First-principles data

Task: estimate the hybrid DFT (HSE06) result for NiCo₃Rh₂ (C2/m).
Answer: mean density of states in a window of roughly ±0.4 eV centred on EF 0.340 states/eV per atom, spin polarisation near the Fermi level -27.01 % and max. atomic spin moment ms 2.309 μB

Task: estimate the SevenNet-l3i5 (machine-learned potential) result for Hf2Ni2Sn (P42/mnm).
Answer: volume per atom 16.9 Å3/atom

Task: estimate the DFT (PBEsol) result for the v_Si⁰ defect (8-fold site) in Sc₃Si₅ (P1) (32-atom cell).
Answer: mean density of states in a window of roughly ±0.4 eV centred on EF 0.375 states/eV per atom

Task: estimate the hybrid DFT (HSE06) result for a (010) slab of AgW₅ (about 14 Å thick ({100} on the underlying cubic axes), with Ta for the outermost W).
Answer: mean density of states in a window of roughly ±0.2 eV centred on EF 0.762 states/eV per atom

Q: What does r²SCAN+rVV10 give for a neutral La-on-In antisite in SrLaIn (P63/mmc) (36-atom cell, from the pure elements)?
A: The ΔEf is 3.04 eV.

Task: estimate the TM result for the Sn_Ga defect in GaNiV₄C₂ (P6̄m2) (1 in 4).
Answer: mean density of states in a window of roughly ±0.4 eV centred on EF 0.633 states/eV per atom

Task: estimate the HISS+SOC result for a (110) slab of ZnIrMg (about 9 Å thick, with In for the outermost Mg).
Answer: work function 4.68 eV

Q: What does r²SCAN+D3(BJ) give for a sheet of NbVS5 (P21/m) (1 layer)?
A: The formation energy is -1.00 eV per atom.

Q: What does hybrid DFT (HSE06) give for the Va_Nb⁰ defect in NbVO₄ (Pmma) (24-atom cell)?
A: The mean density of states in a window of roughly ±0.4 eV centred on EF is 0.030 states/eV per atom, the spin polarisation near the Fermi level is 99.21 %, the net spin magnetic moment per cell is 3 μB and the max. atomic spin moment ms is 0.870 μB.

Task: estimate the DFT (PBEsol) result for HgLiFrSe₂ (I4̄m2).
Answer: compression modulus 25 GPa

Q: What does hybrid DFT (HSE06) give for the P_O defect (5-fold site) in LaO₂ (C2/m) (1 in 36)?
A: The computed widest band gap in the vicinity of the Fermi level is 1.848 eV, the computed highest occupied to lowest unoccupied eigenvalue gap is 1.517 eV, the net spin magnetic moment per cell is 1 μB and the max. atomic spin moment ms is 0.146 μB.

Task: estimate the optB88-vdW result for the In_Ga defect in GaPd₄La (Cmmm) (1 in 6) (remark: doubtful: it includes the strain energy of another functional's geometry).
Answer: ΔE_sub 0.55 eV

Q: What does DFT (PBEsol) give for the (010) surface of MgHgZnS3 (Imm2) (8.0 Å film)?
A: The CBM depth below vacuum is 4.24 eV.

Task: estimate the AM05 result for the v_Au⁰ defect (site 4 of 7) in InAu₁₄Pd (Amm2) (32-atom cell).
Answer: mean density of states in a window of roughly ±0.4 eV centred on EF 0.285 states/eV per atom

Q: What does r²SCAN+SOC give for In₂PdRh₃Y₂ (P3m1)?
A: The mean density of states in a window of roughly ±0.4 eV centred on EF is 0.582 states/eV per atom.

Q: What does DFT (PBEsol) give for the v_La⁰ defect (next to 1 As, 2 Ge and 3 Te) in La₆Ge₂AsTe₃ (P1̄) (36-atom cell, from the pure elements)?
A: The ΔEf is 4.59 eV.